DFT results

* Al6GaAg2 (C2/m), point defect C(i)[0], supercell of 27 atoms: DFT (PBEsol) electronic DOS in a window of about ±0.4 eV centered on the Fermi energy 0.361 states/eV per atom
* VTiTa3C5 (R3m), point defect Hf(Ta) (site 3 of 3), 1 in every 12 substituted: HSE03 (remark: doubtful: the cells may differ in a second way, such as a distortion that only some of them made, so their differences needn't come from the stated change) electronic DOS in a window of about ±0.4 eV centered on the Fermi energy 0.255 states/eV per atom
* NiBa4 (Fdd2), point defect V(Ba)[0] (13-fold site), supercell of 30 atoms: r2SCAN meta-GGA electronic DOS in a window of about ±0.4 eV centered on the Fermi energy 0.971 states/eV per atom
* BiZrSc (I4/mmm): r2SCAN meta-GGA electronic DOS in a window of about ±0.4 eV centered on the Fermi energy 0.921 states/eV per atom
* AuNb5 (Cmmm): r²SCAN+SOC electronic DOS in a window of about ±0.4 eV centered on the Fermi energy 0.897 states/eV per atom
* Rh5IrMo2 (Amm2): r²SCAN+SOC electronic DOS in a window of about ±0.4 eV centered on the Fermi energy 0.759 states/eV per atom
* CuRhMg2Ba4 (P-6m2): r²SCAN+D3(BJ)+SOC electronic DOS in a window of about ±0.4 eV centered on the Fermi energy 0.832 states/eV per atom
* Ga2Zn3Sr (P6/mmm), point defect V(Ga)[0], supercell of 36 atoms: DFT (PBEsol) electronic DOS in a window of about ±0.4 eV centered on the Fermi energy 0.334 states/eV per atom